At the GW (G0W0@PBE) level, tetragonal ordered Sr0.5Ca0.5F2 (P4/mmm) shows a theoretical smallest direct gap of 10.06 eV.
At the PET-MAD-S 1.6 (machine-learned potential) level, InAlSbAs (Pmm2) (remark: without LO-TO splitting) shows a highest zone-center phonon frequency of 327 cm-1.
At the DFT-PBE level, orthorhombic ordered W0.5Mo0.5O3 (Amm2) (+2% (001) biaxial strain, out-of-plane dimension fixed) shows an energy relative to the unstrained cell of 11.49 meV/atom and a mean in-plane stress, positive in tension of 6.114 GPa.
According to GLLB-SC, cubic K2SeBr6 (Fm-3m) (biaxial ε_∥ = +0.5%, (001) plane) has a theoretical band gap of 2.85 eV.
At the DFT-r2SCAN level, NaBaCrF6 (P-31c) shows a net magnetic moment of 0.33 μB/atom.
According to SCAN, rhombohedral PdAu2In3 (R3m) (under 8 GPa) has a density of states within about 0.2 eV of the Fermi level of 0.349 states/eV per atom.
According to DFT-PBEsol, monoclinic ordered Mg0.75Zn0.25S (C2/m) (biaxial ε_∥ = -1.2%, (010) plane) has an energy relative to the unstrained cell of 2.822 meV/atom and a mean in-plane stress, positive in tension of -2.143 GPa.
At the SevenNet-0 (machine-learned potential) level, trigonal SrNbAsS6 (P312) shows a shear modulus (Hill average) of 9.06 GPa, a Young's modulus (Hill average) of 25.31 GPa, an elastic constant C11 of 69.62 GPa, an elastic constant C12 of 43.94 GPa, an elastic constant C13 of 28.43 GPa and an elastic constant C33 of 44.73 GPa.
According to PET-OMat-S+D3(BJ) (machine-learned potential), orthorhombic FeTeS (Pmn2_1) has a lowest optical phonon at the zone centre (negative if imaginary) of 115.1 cm⁻¹.
At the DFT-PBE level, trigonal ordered ZnS0.5Se0.5 (P3m1) (P3m1-type order, 12% pairs of dissimilar atoms) (remark: doubtful: it includes the strain energy of another functional's geometry) shows a formation energy of -0.74 eV/atom.
According to GFN1-xTB (tight binding), tetragonal ordered Zr0.25Ti0.75O2 (P-4m2) (biaxial ε_∥ = -1.2%, (001) plane) has an energy relative to the unstrained cell of 1.642 meV/atom and a mean in-plane stress, positive in tension of -2.014 GPa.
According to DFT-r2SCAN, hexagonal LiZn3 (P6_3/mmc) has a volume of 13.8 Å³/atom.
At the DFT-r2SCAN level, hexagonal YLaCl6 (P-6) (biaxial ε_∥ = +1%, (0001) plane) shows a volume of 25.6 Å³/atom.
According to DFT-PBEsol, trigonal Pt2In3 (P-3m1) has a resistivity times mean free path, ρλ (along c) of 28.04 10⁻¹⁶ Ω m².
According to MEAM (force field), monoclinic Fe3Co2Ni (P2/m) (biaxial ε_∥ = -1%, (100) plane) has a volume of 11.5 Å³/atom.
According to DFT-PBE, cubic TlO4Cl (F-43m) (biaxial ε_∥ = +1.5%, (110) plane) (remark: without LO-TO splitting) has a highest zone-center phonon frequency of 995 cm-1.